1. CdMg3RbP3 (space group Pmm2, #25): DFT-PBEsol static dielectric constant 15.9
2. 6H-Ta2Ba4O9 (space group P63/m, #176): DFT-r2SCAN static dielectric constant 17.0
3. SnCd2O4 (space group Fddd, #70): SG4 (remark: doubtful) static dielectric constant 18.1
4. Al2GaInO6 (space group Cm, #8): DFT-PBEsol static dielectric constant 14.5
5. KPN2 (space group Fd-3m): DFT-PBEsol static dielectric constant 15.9
6. B2O3-I, starting from the P3121 structure: DFT-PBEsol static dielectric constant 5.6 [measured: B2O3 (amorphous): static permittivity = 3.2 (trace sodium oxide impurity)]
7. Zn2SiO4 (space group I-42d): DFT-PBEsol static dielectric constant 9.4 [measured: Zn2SiO4 (willemite, R-3): static permittivity = 6.6 (ceramic, millimetre-wave frequency)]
8. Cd3SnS4 (space group Pm, #6): DFT-PBEsol static dielectric constant 13.3
9. Hf2Al2BaO8 (space group P-3, #147): DFT-PBEsol static dielectric constant 7.1
10. Sc2Sr3O6 (space group I4/mmm, #139): SG4 static dielectric constant 28.8
11. UCs2O4 (space group I4/mmm, #139): r²SCAN+D3(BJ) static dielectric constant 11.7
12. LaYScAlO6 (space group R3), +1.6% biaxial strain in the (0001) plane, other dimensions held: DFT-PBEsol static dielectric constant 26.6